With TASK, we obtain for a C dangling bond (backed by three C) near the SiO2/diamond(111) interface (0.9 Å into the diamond from interface 1) (remark: one site in one model; shallow levels aren't counted) a stable charge with the Fermi level at the VBM of diamond of 0.00 e and a stable charge with the Fermi level at the CBM of diamond of -1 e.